DFT results

single F-for-O substitution in an amorphous oxide with cation composition In:Ga:Zn = 1:3:6, per-site values, averaged / DD-PBE0 + transition-state theory with r2SCAN prefactors (remark: a learned potential made the glass; not checked against measurements; a lower hop is often missed; one hop doesn't show how mobile it is) / log10 Γ for the lowest-barrier hop of F to another site, Γ in s⁻¹, q = +1, 100 °C -5.8 / log10 Γ for the lowest-barrier hop of F to another site, Γ in s⁻¹, q = +1, 250 °C -0.4 / log10 Γ for the lowest-barrier hop of F to another site, Γ in s⁻¹, q = +1, 400 °C 2.5
dissociation of adsorbed Si3H8 into adsorbed SiH3SiH2SiH2 and H on Co/Si-terminated CoSi(100) at a preadsorbed Si coverage of 13.7 nm⁻², in-plane cell area 1.17 nm² / harmonic transition-state theory on RPBE//rev-vdW-DF2 / base-10 logarithm of the per-site reverse rate constant in s⁻¹ at 300 °C and unit coverages -5.0 / log10 of the reactive sticking probability at 300 °C -14.7
wurtzite aluminium nitride, Y_Al–Ti_Al, charge 0, spin 1/2, about Cs symmetry, nucleus: Al with 4 N at 1.84 to 1.91 Å, 3.22 Å from the atom with the most spin, mean of 2 alike / r2SCAN on HSE06 geometries (remark: the isotropic part lacks core polarization) / isotropic component of the aluminum-27 hyperfine interaction 3.14 MHz / axial part b of the aluminum-27 hyperfine interaction (A∥ = A_iso + 2b) 0.71 MHz
amorphous InGaZnO_x (In/Ga/Zn molar ratio 3/1/1), O atom (bonded to 3 In and 1 Ga; 3.09 Å from the defect) at an O vacancy (charge +2; the missing O was bonded to 1 In, 1 Ga and 1 Zn; nearest metals In at 2.1 Å, Ga at 2.1 Å, Zn at 2.4 Å, In at 3.2 Å and Ga at 3.3 Å) / HSE06 on r2SCAN geometries (remark: such values missed their lab check; a learned potential made the glass; the sign means little, as η is near 1) / ¹⁷O QCC (C_Q) 3.41 MHz